Simulation summary

Hf<sub>2</sub>NbZn<sub>2</sub> (C2/m, no. 12) by r²SCAN → E<sub>form</sub> -0.09 eV per atom
Li3Np2TiS6 (C2/m) by r²SCAN → E<sub>form</sub> -1.78 eV per atom
K6ZnO4 (P63mc) by r²SCAN → E<sub>form</sub> -1.34 eV per atom
GdRhZn (Pnma, no. 62) by r²SCAN → E<sub>form</sub> -0.71 eV per atom
LiErP4O12 (C2/c) by r²SCAN → E<sub>form</sub> -2.68 eV per atom
As<sub>3</sub>SI<sub>7</sub> (Cm, no. 8) by r2SCAN+rVV10 → E<sub>form</sub> -0.16 eV per atom
Tl<sub>2</sub>HgCl<sub>2</sub> (Cmcm, no. 63) by r2SCAN+rVV10 → E<sub>form</sub> -0.91 eV per atom
CoFe2V3(PO4)6 (P1) by r2SCAN+U → E<sub>form</sub> -2.33 eV per atom
CsTlPuSe3 (P21/m) by r2SCAN+rVV10 → E<sub>form</sub> -1.33 eV per atom
CoMnP4O12 (C2/c) by r2SCAN+U → E<sub>form</sub> -2.33 eV per atom
CaYPd<sub>6</sub> (P4/mmm, no. 123) by r²SCAN → E<sub>form</sub> -0.70 eV per atom
SrMg<sub>11</sub>Cu (C2/m, no. 12) by r²SCAN → E<sub>form</sub> -0.03 eV per atom
PdPt<sub>9</sub>Sn<sub>2</sub> (P4/mmm, no. 123) by r²SCAN → E<sub>form</sub> -0.24 eV per atom
La<sub>4</sub>Bi<sub>2</sub>Te (I-42d, no. 122) by r2SCAN+rVV10 → E<sub>form</sub> -1.26 eV per atom
YScCuZn (F-43m, no. 216) by r²SCAN → E<sub>form</sub> -0.29 eV per atom
NH4CaBr3 (P21) by r2SCAN+rVV10 → E<sub>form</sub> -1.17 eV per atom
Ac2H5 (I41/amd) by r²SCAN → E<sub>form</sub> -0.68 eV per atom
Hg3UF6 (P-31m) by r2SCAN+rVV10 → E<sub>form</sub> -2.58 eV per atom
Mn<sub>3</sub>Rh<sub>4</sub>Ga (I4/mmm, no. 139) by r²SCAN → E<sub>form</sub> -0.55 eV per atom
orthorhombic Li<sub>3</sub>CrF<sub>6</sub> by r2SCAN+U → E<sub>form</sub> -3.15 eV per atom
Ag<sub>2</sub>CuCdCl<sub>6</sub> (P1, no. 1) by r2SCAN+U → E<sub>form</sub> -0.84 eV per atom
Ag2TiSnS4 (Pmn21) by r²SCAN → E<sub>form</sub> -0.68 eV per atom
Ca<sub>4</sub>Al<sub>6</sub>WO<sub>16</sub> (I-4, no. 82) by r²SCAN → E<sub>form</sub> -3.19 eV per atom
CrFePt6 (P4/mmm, No. 123) by r²SCAN → E<sub>form</sub> -0.32 eV per atom